Calculated properties

Compound; Space group; System; Theory; Remark; Result
CaPb3; Pm-3m; -; PBEsol; doubtful; "N(E) within ~0.2 eV of E_F 0.368 states/eV per atom; average v_F 5.384 10⁵ m/s"
L12 ScAl₃; -; at 2.5 GPa; PBEsol; -; "N(E) within ~0.2 eV of E_F 0.304 states/eV per atom; average v_F 7.609 10⁵ m/s; intraband plasma frequency ω_p (isotropic average) 5.821 eV; ρ_0λ averaged over transport directions 12.94 10⁻¹⁶ Ω m²"